When a Si dangling bond (backed by two Si and one Ge, a centre of the Pb family) near the interface of SiO2 on Si0.75Ge0.25(001) coherently strained to Si (0.9 Å into the Si0.75Ge0.25 from interface 1, total charge 0, reaction: Si-H + HCl → Si-Cl + H2) is calculated with r2SCAN meta-GGA (remark: one path at one site in one model; not checked against measurements), the energy of the initial state relative to the neutral passivated site alone and HCl in the gas is 0.52 eV, the energy of the transition state relative to the neutral passivated site alone and HCl in the gas is 1.38 eV, the energy of the final state relative to the neutral passivated site alone and HCl in the gas is -0.33 eV and the reaction energy from separated reactants to separated products is -0.60 eV.
When a C dangling bond (backed by three Si) near the interface of SiO2 on the polar faces of 4H-SiC (0.8 Å into the 4H-SiC from interface 2, the C face, (000-1), of 4H-SiC against SiO2, total charge 0, reaction: C-H + HCl → C-Cl + H2) is calculated with r2SCAN meta-GGA (remark: one path at one site in one model; not checked against measurements), the energy of the initial state relative to the neutral passivated site alone and HCl in the gas is 0.21 eV, the energy of the transition state relative to the neutral passivated site alone and HCl in the gas is 6.43 eV, the energy of the final state relative to the neutral passivated site alone and HCl in the gas is 2.62 eV and the reaction energy from separated reactants to separated products is 2.56 eV.
We ran r2SCAN meta-GGA on a Si dangling bond (backed by three Si, a model of the Pb1 centre) near the interface of SiO2 on Si(001) (0.6 Å into the Si from interface 2, total charge 0, reaction: Si-H + HCl → Si-Cl + H2) (remark: one path at one site in one model; not checked against measurements) and found that its energy of the initial state relative to the neutral passivated site alone and HCl in the gas is 0.69 eV, its energy of the transition state relative to the neutral passivated site alone and HCl in the gas is 1.72 eV, its energy of the final state relative to the neutral passivated site alone and HCl in the gas is 0.05 eV and its reaction energy from separated reactants to separated products is -0.33 eV.